At the GGA-PBEsol level, Cd₃Mg₂Te₆Zn (space group P4̄m2) shows a bulk modulus of 41 GPa.

At the Stillinger-Weber (force field) level, Cd₅S₄Se₂Zn (space group Cm) shows a bulk modulus of 62 GPa.

According to MACE-MPA-0 (machine-learned potential), AlGa₄Ni₆Si (space group I4/mmm) has a bulk modulus of 158 GPa.

At the GGA-PBEsol level, Ag₂CuS₄Sb (space group I4̄) shows a bulk modulus of 68 GPa.

At the MACE-MPA-0 (machine-learned potential) level, Sc2Co2MnFeGe4 (space group C222) (remark: not the ground state) shows a bulk modulus of 117 GPa.

According to GFN1-xTB (tight binding), AsGa₃In₂P₄ (space group R3m) has a bulk modulus of 68 GPa.

According to GGA-PBEsol, HfN₂Ta₂Ti (space group Pm) has a bulk modulus of 246 GPa.

According to GGA-PBEsol, Ag₄PdRh (space group Pmmm) has a bulk modulus of 152 GPa.

At the PET-OMAD-S (machine-learned potential) level, AuCu₂Mg (space group I4̄m2) shows a bulk modulus of 117 GPa.

At the GGA-PBEsol level, AlLiPdZr (space group F4̄3m) shows a bulk modulus of 123 GPa.

At the rVV10 level, Ba₂CoI₆ (space group C2/m) shows a bulk modulus of 22 GPa.

According to HSE, TiRh5 (space group Cmmm) has a bulk modulus of 268 GPa.

According to GGA-PBEsol, CHfN₃Zr₃ (space group I4mm) has a bulk modulus of 264 GPa.

At the PET-MAD-S 1.6 (machine-learned potential) level, AgCl₆KP (space group C2) shows a bulk modulus of 10 GPa.

According to HSE06+D3(BJ), BrCsF₃OTa (space group P1) has a bulk modulus of 17 GPa.

At the SevenNet-0 (machine-learned potential) level, AlW₂ (space group P3̄m1) shows a bulk modulus of 262 GPa.